PrTlTe2 (R-3m): calculated and measured properties

Lattice constant c: calculated: GGA-PBEsol 23.94 Å | expt.: 24.23 Å (α-NaFeO2 type)
Lattice constant a: calculated: GGA-PBEsol 4.481 Å | expt.: 4.59 Å (α-NaFeO2 type)
Density: calculated: r2SCANh 6.68 g/cm³; GGA-PBE 6.63 g/cm³; r²SCAN 6.68 g/cm³; r2SCAN+rVV10 6.82 g/cm³; GGA-PBEsol 7.185 g/cm³ | expt.: 6.76 g/cm³ (α-NaFeO2 type, X-ray density)